SevenNet-0 (machine-learned potential) gives Na2AcScSe4 [P2/m] an isotropic shear modulus μ (Hill approximation) of 18.80 GPa, a VRH Young's modulus of 48.10 GPa, a ν (Hill average) of 0.279, an isotropic aggregate V_P of 3.583 km/s, a v_t (polycrystal) of 1.983 km/s and a Θ_D (elastic) of 217.9 K.
SevenNet-l3i5 (machine-learned potential) predicts that NbV2 [Fd-3m] has an isotropic shear modulus μ (Hill approximation) of 32.23 GPa, a VRH Young's modulus of 91.69 GPa, a second-order elastic constant C11 of 233.4 GPa, a second-order elastic constant C12 of 178.9 GPa, a second-order elastic constant C44 of 36.07 GPa and a ν (Hill average) of 0.422.
GFN1-xTB (tight binding) predicts that Al6P5As [P-4m2, No. 115] has an isotropic shear modulus μ (Hill approximation) of 35.97 GPa, a VRH Young's modulus of 92.03 GPa, a second-order elastic constant C11 of 124.8 GPa, a second-order elastic constant C12 of 29.96 GPa, a second-order elastic constant C13 of 53.65 GPa and a second-order elastic constant C33 of 101.3 GPa.
PET-OMat-S (machine-learned potential) predicts that HfTiMoCu [P4mm, No. 99] has an isotropic shear modulus μ (Hill approximation) of 39.16 GPa, a VRH Young's modulus of 107.1 GPa, a second-order elastic constant C11 of 202.8 GPa, a second-order elastic constant C12 of 118.4 GPa, a second-order elastic constant C13 of 96.99 GPa and a second-order elastic constant C33 of 186.8 GPa.
DFT-r2SCAN predicts that InGa4P2As3 [I-4m2, No. 119] has an isotropic shear modulus μ (Hill approximation) of 46.28 GPa, a VRH Young's modulus of 115.0 GPa, a second-order elastic constant C11 of 144.3 GPa, a second-order elastic constant C12 of 25.46 GPa and a second-order elastic constant C13 of 53.25 GPa.
MACE-MPA-0 (machine-learned potential) gives KO2Cl [C2/c, No. 15] (remark: doubtful: the cell is unstable against strain in DFT) an isotropic shear modulus μ (Hill approximation) of 5.42 GPa, a VRH Young's modulus of 14.49 GPa, a ν (Hill average) of 0.337, an isotropic aggregate V_P of 3.267 km/s, a v_t (polycrystal) of 1.619 km/s and a Θ_D (elastic) of 194.9 K.
PET-OMat-S (machine-learned potential) gives SrMnCuP2 [I-4m2] (remark: not the ground state) an isotropic shear modulus μ (Hill approximation) of 31.66 GPa, a VRH Young's modulus of 80.94 GPa, a second-order elastic constant C11 of 124.9 GPa, a second-order elastic constant C12 of 43.59 GPa, a second-order elastic constant C13 of 40.84 GPa and a second-order elastic constant C33 of 70.13 GPa.
PET-MAD-S 1.6 (machine-learned potential) predicts that SrMg2AsP [P-3m1, No. 164] (2/2 superlattice) has an isotropic shear modulus μ (Hill approximation) of 41.57 GPa, a VRH Young's modulus of 97.80 GPa, a second-order elastic constant C11 of 107.7 GPa, a second-order elastic constant C12 of 25.45 GPa, a second-order elastic constant C13 of 23.56 GPa and a second-order elastic constant C33 of 93.64 GPa.